DFT results

Within GGA-PBEsol, Th$_2$NSbO (P3m1) is found to have a formation enthalpy of -2.13 eV/atom.

Cs$_2$FeF$_5$ (P4/mmm) was studied in r2SCAN+rVV10, where its formation enthalpy equals -2.94 eV/atom.

Cu$_3$V$_2$O$_8$ (P$\bar{1}$) was studied in OFR2 (remark: doubtful: it includes the strain energy of another functional's geometry), where its formation enthalpy equals -1.59 eV/atom.

InGa$_3$P$_3$As (R3m) was studied in r²SCAN, where its formation enthalpy equals -0.43 eV/atom.

Within OFR2, SrSbAsO$_6$ (P312) is found to have a formation enthalpy of -1.88 eV/atom.

Within PET-MAD-S 1.6 (machine-learned potential), TiSiC$_2$ (P$\bar{4}$m2) is found to have a formation enthalpy of -0.21 eV/atom.

Within PET-OMat-S (machine-learned potential), SrMg6Al2 (P4/mmm) is found to have a formation enthalpy of -0.07 eV/atom.

Within HSE, CaPt2Zn3 (P6/mmm) is found to have a formation enthalpy of -0.73 eV/atom.

Si$_{13}$C (I$\bar{4}$m2) was studied in GGA-PBEsol, where its formation enthalpy equals 0.12 eV/atom.

Within GGA-PBEsol, TaNb$_2$Rh$_3$ (P4/mmm) is found to have a formation enthalpy of -0.45 eV/atom.

Within MACE-MPA-0 (machine-learned potential), KScO2 (P63/mmc) is found to have a formation enthalpy of -2.89 eV/atom.

CsLi$_2$P (R$\bar{3}$m) was studied in AM05, where its formation enthalpy equals -0.49 eV/atom.

Within r2SCAN-L, BaIrRhB$_2$ (I$\bar{4}$m2) is found to have a formation enthalpy of -0.56 eV/atom.

ZrPtZn (P$\bar{6}$2m) was studied in r²SCAN, where its formation enthalpy equals -0.91 eV/atom.

AgPd$_3$AuSn (P1) was studied in PET-OMat-S (machine-learned potential), where its formation enthalpy equals -0.29 eV/atom.

Li$_3$AgCl$_4$ (I$\bar{4}$2m) was studied in r²SCAN, where its formation enthalpy equals -1.70 eV/atom.

PbAl$_2$HfSe$_6$ (R$\bar{3}$) was studied in MACE-MPA-0+D3(BJ) (machine-learned potential), where its formation enthalpy equals -0.88 eV/atom.

AlInO$_2$Cl$_2$ (Pmm2) was studied in RPA@r2SCAN, where its formation enthalpy equals -2.09 eV/atom.

Within GGA-PBEsol, OsPSb (Pmn2$_1$) is found to have a formation enthalpy of -0.27 eV/atom.

Cs$_4$SeS$_5$ (Cm) was studied in r²SCAN, where its formation enthalpy equals -1.01 eV/atom.

Within r2SCAN+D3(BJ)-ATM, Ga2Y3N5 (R3m) (remark: doubtful: it includes the strain energy of another functional's geometry) is found to have a formation enthalpy of -1.10 eV/atom.

La2YScO6 (P1) was studied in r²SCAN, where its formation enthalpy equals -3.76 eV/atom.

Within RPA@r2SCAN, IrNi (R-3m) is found to have a formation enthalpy of 0.03 eV/atom.

Within r²SCAN, La$_2$InGa (P4/mmm) is found to have a formation enthalpy of -0.63 eV/atom.